Formula  Case  Functional  Remark  Result
SiIOH(ads) → OH(ads) + SiI(ads) on Si-terminated t-WSi2(112)  -  optB88-vdW//rev-vdW-DF2  not checked against measurements  reaction energy (each species adsorbed separately) -0.25 eV
HfO2  primary knock-on oxygen atom, 192-atom monoclinic baddeleyite cell at 0 K, a < b < c setting, β = 99°, struck atom bound to 4 Hf, knocked approximately 3° away from [001] and 50° away from a bonded neighbour, with the O atom 2.6 Å ahead lying 0.2 Å off the initial line of flight  r2SCAN molecular dynamics  not checked against measurements  energy stored in the relaxed damage (after a recoil of 20.6 eV) 5.34 eV
an isolated pair of neutral Ni and Rb atoms  lowest electronic state found, relative to the separate atoms  scalar-relativistic ωB97M-V  not checked against measurements  interaction energy (0.6 Å apart) 933.5 eV; interaction energy (0.7 Å apart) 538.3 eV; interaction energy (0.8 Å apart) 301.8 eV; interaction energy (0.9 Å apart) 175.5 eV; interaction energy (1 Å apart) 105.9 eV; interaction energy (1.1 Å apart) 65.44 eV
loss of one H atom from adsorbed Hf(NH2)Cl4 to the Hf/N-terminated HfN(100) surface, leaving Hf(NH)Cl4* and H*  -  rev-vdW-DF2  the program warned about an electronic state  N-H distance in the transition state (breaking bond) 1.44 Å; magnitude of the transition state's imaginary frequency (rigid slab) 1388 cm-1; net Bader charge on the adsorbate in the transition state -1.10 e; zero-point correction to the forward barrier -0.15 eV